gaseous CHI⁻, doublet, anion of: iodomethylene by ωB97X-D3(BJ) -> zero-point energy 0.264 eV
gaseous SiFBr3⁺, doublet, cation of: tribromofluorosilane by ωB97X-D3(BJ) -> zero-point energy 0.191 eV, lowest harmonic wavenumber 89 cm-1, highest harmonic wavenumber 1007 cm-1
gaseous Rh(NH2)(OAc)2⁺, doublet, cation of: bis(acetato)(amido)rhodium by ωB97X-D3(BJ) -> zero-point energy 3.547 eV
gaseous WH6⁺, doublet, rearranged, cation of: tungsten hexahydride by ωB97X-D3(BJ) -> zero-point energy 1.215 eV, lowest harmonic wavenumber 169 cm-1, highest harmonic wavenumber 2598 cm-1
gaseous SiMe3(O2CH)⁺, doublet, cation of: (formato)trimethylsilane by ωB97X-D3(BJ) -> zero-point energy 3.658 eV
gaseous Ru(CO)2(NH3), name: amminedicarbonylruthenium by ωB97X-D3(BJ) -> zero-point energy 1.515 eV
gaseous AlMe3(OMe2), name: (dimethyl ether)trimethylaluminium by ωB97X-D3(BJ) -> zero-point energy 5.167 eV
gaseous Zn(dmae)2⁻, doublet, anion of: bis(2-dimethylaminoethoxo)zinc by ωB97X-D3(BJ) (remark: the ion is at best metastable) -> zero-point energy 7.831 eV
gaseous Hf(NMe2)(OEt)⁺, doublet, cation of: (dimethylamido)(ethoxo)hafnium by ωB97X-D3(BJ) -> zero-point energy 4.183 eV
gaseous Ni(OMe)2, name: dimethoxonickel by ωB97X-D3(BJ) -> zero-point energy 2.256 eV
gaseous In(hfac)⁻, doublet, anion of: (hexafluoroacetylacetonato)indium by ωB97X-D3(BJ) -> zero-point energy 1.738 eV
gaseous WF(OH), name: fluoro(hydroxo)tungsten by ωB97X-D3(BJ) (remark: a ground state's spin is unsure) -> zero-point energy 0.413 eV, lowest harmonic wavenumber 79 cm-1, highest harmonic wavenumber 3987 cm-1
gaseous TiF(OH)⁻, doublet, anion of: fluoro(hydroxo)titanium by ωB97X-D3(BJ) -> zero-point energy 0.362 eV
gaseous CoF3⁺, sextet, cation of: cobalt trifluoride by ωB97X-D3(BJ) (remark: a ground state's spin is unsure) -> zero-point energy 0.162 eV
gaseous Pt(CO)3, name: tricarbonylplatinum by ωB97X-D3(BJ) -> zero-point energy 0.631 eV, lowest harmonic wavenumber 56 cm-1, highest harmonic wavenumber 2214 cm-1
gaseous GeMe3(OAc)⁺, doublet, cation of: (acetato)trimethylgermane by ωB97X-D3(BJ) -> zero-point energy 4.361 eV
gaseous InMe2(OSiH3)⁺, doublet, cation of: dimethyl(siloxo)indium by ωB97X-D3(BJ) -> zero-point energy 2.700 eV
gaseous SiEt4⁺, doublet, cation of: tetraethylsilane by ωB97X-D3(BJ) -> zero-point energy 7.130 eV
gaseous WCl3Br⁺, doublet, cation of: bromotrichlorotungsten by ωB97X-D3(BJ) -> zero-point energy 0.141 eV, lowest harmonic wavenumber 79 cm-1, highest harmonic wavenumber 489 cm-1
gaseous Sb(SH)⁻, doublet, anion of: (sulfanyl)antimony by ωB97X-D3(BJ) -> zero-point energy 0.230 eV
gaseous SF, name: sulfur monofluoride by ωB97X-D3(BJ) -> zero-point energy 0.054 eV, harmonic wavenumber 870 cm-1
gaseous RhH(CO)4⁻, doublet, rearranged, anion of: tetracarbonylhydridorhodium by ωB97X-D3(BJ) -> zero-point energy 1.107 eV
gaseous Ni(PMe3)⁺, doublet, cation of: (trimethylphosphine)nickel by ωB97X-D3(BJ) -> zero-point energy 3.146 eV
gaseous MgBr, name: magnesium monobromide by ωB97X-D3(BJ) -> zero-point energy 0.024 eV, harmonic wavenumber 384 cm-1
gaseous MnBr3, name: manganese tribromide by ωB97X-D3(BJ) -> zero-point energy 0.071 eV
gaseous LiI⁻, doublet, anion of: lithium iodide by ωB97X-D3(BJ) -> zero-point energy 0.025 eV, harmonic wavenumber 399 cm-1
gaseous Co(EtCp)H, name: (ethylcyclopentadienyl)hydridocobalt by ωB97X-D3(BJ) -> zero-point energy 3.996 eV
gaseous Si(iPr)3⁻, singlet, anion of: triisopropylsilicon by ωB97X-D3(BJ) -> zero-point energy 7.641 eV
gaseous Te(vinyl)⁺, triplet, cation of: vinyltellurium by ωB97X-D3(BJ) -> zero-point energy 1.130 eV, lowest harmonic wavenumber 262 cm-1, highest harmonic wavenumber 3260 cm-1
gaseous AlMe3(CO)⁺, doublet, cation of: carbonyltrimethylaluminium by ωB97X-D3(BJ) -> zero-point energy 3.062 eV
gaseous La(vinyl)Cl2⁺, doublet, rearranged, cation of: dichloro(vinyl)lanthanum by ωB97X-D3(BJ) -> zero-point energy 1.105 eV, lowest harmonic wavenumber 33 cm-1, highest harmonic wavenumber 3204 cm-1
gaseous WO2Br2, name: dibromodioxotungsten by ωB97X-D3(BJ) -> zero-point energy 0.232 eV, lowest harmonic wavenumber 78 cm-1, highest harmonic wavenumber 1090 cm-1